DFT results

We ran CCSD(T)//ωB97X-D3(BJ) on the gas-phase dissociative ionization e⁻ + AlMe2 → AlMe + CH3⁺ + 2 e⁻ (remark: not checked against measurements) and found that its thermochemical threshold at 0 K is 11.62 eV.
We ran DFT-r2SCAN on a Zn atom (bonded to 4 O; 3.48 Å from the defect) at an O vacancy holding two H (charge 0; as two H on metals; the missing O was bonded to 3 In and 1 Zn; nearest metals Zn at 1.9 Å, In at 2.1 Å, In at 2.2 Å, In at 2.7 Å and Zn at 3.2 Å) in a-In-Zn-O (cation ratio In:Zn = 1:1) (remark: not checked against measurements; a learned potential made the glass; with the core hole its sign may differ) and found that its initial-state Zn 1s core-level shift (CLS) from the mean Zn binding energy in the defect-free film is -0.23 eV and its initial-state contribution to the Zn 1s binding energy shift, referenced to the same atom with no defect present is 0.04 eV.
We ran DFT-HSE06 on an O atom (bonded to 1 Zn at 1.92 Å and 2 In at 2.06 to 2.10 Å; 3.2 Å from the defect's centre; 4.6 Å into the amorphous InGaZnO4 from the interface) at an O vacancy (charge 0; 5.2 Å into the amorphous InGaZnO4 from the interface) in a stack of amorphous HfO2 film on amorphous InGaZnO4 (remark: one small model of the interface) and found that its q_O (IAO, ground state) is -0.99 e.
When an O atom (neighbours Ga at 1.85 Å (which has 4 O), In at 2.12 Å (4 O), In at 2.17 Å (6 O)) in amorphous In-Ga oxide (In:Ga = 3:1) (defect-free, quenched sample 2, 1 eV broadening, energy scale calibrated to ZnO's measured peak) is calculated with LAK with a full core hole on r²SCAN geometries (remark: such values missed their lab check; a learned potential made the glass), the O K-edge absorption onset at a cross section of 0.25 Mb is 531.87 eV, the O K-edge XAS centroid (528–548 eV) is 537.87 eV, the X-ray absorption peak energy Ep (O K edge, 1st of 3 peaks) is 533.4 eV, the E_peak (O K-edge XAS, 2nd of 3 peaks) is 535.4 eV and the oxygen K-edge NEXAFS peak position (3rd peak out of 3) is 540.1 eV.